Simulation summary

Within r²SCAN, a (0 1 0)-oriented Bi2Mn2Ca surface (space group P2_1/m) (film thickness 4.0 Å) (remark: not the ground state) is found to have a workfunction of 4.25 eV.

Within r2SCAN+SOC, a (1 0 0)-oriented Mo3W2V3 surface (space group Immm) (film thickness 4.6 Å) is found to have a workfunction of 4.12 eV.

La2GeI2 (space group R-3m) was studied in rVV10, where its calculated largest eigenvalue gap in the neighborhood of the Fermi level equals 0.372 eV and its calculated E_LUMO − E_HOMO equals 0.372 eV.

Within HSE03, BaMnP (space group P4/nmm) is found to have a magnetization M of 0.70 μB per atom.

a (0001)-oriented Pu2O3 surface (space group P-3m1) (film thickness 11.7 Å) was studied in LDA+U, where its maximum spin magnetic moment on a single atom equals 4.327 Bohr magnetons.

Neutral antisite tellurium on the zirconium sublattice (Te_Zr) in PdZrTe4 (space group P-3m1) (calculated in a cell of 24 atoms) was studied in DFT-LDA, where its electronic density of states near the Fermi level (within about 0.4 eV) equals 0.447 states/eV per atom.

Within AM05, Au substituting for Ge in GeS2 (space group I-42d) (1 in 10) is found to have a net spin magnetisation per cell of 1 Bohr magnetons and a maximum spin magnetic moment on a single atom of 0.171 Bohr magnetons.

Indium-site lead (Pb_In) in InNbTa (space group I4mm) (1 in every 9 substituted) was studied in r2SCAN+SOC, where its electronic density of states near the Fermi level (within about 0.4 eV) equals 0.693 states/eV per atom.

A neutral vacant gallium site (Vac_Ga) (site 1 of 6) in Ga6N4PAs (space group P3m1) (calculated in a cell of 36 atoms) was studied in PBEsol+SOC (remark: doubtful: the moment doesn't fit the electron count, so bands are partly filled on this k-mesh), where its calculated E_LUMO − E_HOMO equals 0.000 eV.

Within HISS, the (001) surface of LaVO4 (space group I41/a) (8.9 Å film) (remark: doubtful: it includes the strain energy of another functional's geometry) is found to have an E_surf of 0.70 J/m^2.

Within SevenNet-0 (machine-learned potential), ScAl2GaO6 (space group R3) is found to have a c44 of 89.41 GPa, a frequency of the highest optical mode at Γ in the computed cell of 670.7 1/cm, a Poisson's ratio ν_H in the Hill approximation of 0.300, a polycrystalline P-wave velocity of 8.613 km s⁻¹, a transverse sound velocity v_t of the polycrystalline aggregate of 4.604 km s⁻¹ and a Θ_D (elastic) of 714.5 K.

Within r²SCAN, a film with its surfaces parallel to the (100) planes of SnAg3 (t_film ≈ 9 Å, surface ∥ parent {11-20}_hex, Pd replacing the outermost Ag) is found to have a workfunction of 4.57 eV.